First-principles data

A (100) slab of tetragonal La₂NBi [P4/nmm] (7.2 Å thick) was studied in BLYP, where its ionization energy equals 2.18 eV.
Within r2SCAN meta-GGA, a (100) slab of orthorhombic BaBF₅ [Pmn2₁] (7.4 Å thick) is found to have an ionization energy of 8.32 eV.